DFT results

## orthorhombic Al4P2AsSb (No. 38), +1.5% (001) biaxial strain
DFT-r2SCAN results
lowest optical phonon at the zone centre (negative if imaginary): 67.77 cm⁻¹
mean lattice thermal conductivity at 300 K: 40.25 W/(m K)
mean lattice thermal conductivity at 300 K with a single isotope of each element: 41.01 W/(m K)

## MgSc3Ir2 (P4/mmm)
HISS+SOC results
calculated band gap: 0.0 eV

## tetragonal PtRh2MgB (No. 123)
DFT-HSE06 results
volume: 14 Å³ per atom

## NaPS (P21/m)
optPBE-vdW results
hole mass (harmonic mean over directions): 0.423 m_e

## orthorhombic O (oxygen) (No. 63)
HSE06+D3 results
volume: 12 Å³ per atom

## rhombohedral Sn2Ge3SiN8 (No. 160)
DFT-PBEsol results
remark: doubtful: two programs disagree under PBEsol
lattice thermal conductivity along the c axis at 300 K: 15.87 W/(m K)

## orthorhombic ZnNiY2Si2 (No. 25), pressurized to 5 GPa
HSEsol results
calculated band gap: 0.0 eV

## monoclinic Rh4As4Te3S (No. 8), using the Rh4As4Se3S cell parameters
DFT-r2SCAN results
mean distance to the nearest neighbour: 2.410 Å
mean distance from the Te site to its 4 nearest neighbours: 2.531 Å

## monoclinic Al4BAs3Sb2 (No. 8)
optB88-vdW results
calculated band gap: 0.7 eV

## Lu3SeS2 (P-3m1)
DFT-PBEsol results
bulk modulus: 104 GPa

## Ba3Ti2O7 (Fmm2), -0.75% uniaxial strain along [010]
DFT-r2SCAN results
longest distance from Ba to its first shell of neighbours: 2.959 Å
mean transverse strain: 0.301 %

## ScSnTe (P4/nmm), at 2 GPa
r²SCAN+SOC results
density of states within about 0.2 eV of the Fermi level: 0.458 states/eV per atom

## rhombohedral Ag6As2O6SeS (No. 146)
DFT-HSE06 results
formation energy: -0.4 eV per atom

## BeZnTe2 (Pmn21)
SG4 results
volume: 25 Å³ per atom

## tetragonal Ir2ZrHfAs2 (No. 115)
PET-OMat-S (machine-learned potential) results
lowest optical phonon at the zone centre (negative if imaginary): 98.12 cm⁻¹

## tetragonal CdBeO2 (No. 122), pressurized to 6 GPa
DFT-r2SCAN results
volume: 10 Å³ per atom